Within DFT (r2SCAN), the (11-20) face of ordered Hg0.75Zn0.25Te (space group #160) (9.1 Å film) is found to have an ionization energy of 5.23 eV.
Within HSE06+D3(BJ), an isolated sheet of VSnS4 (space group #13) (1 layer) (remark: doubtful) is found to have an ionization energy of 6.91 eV.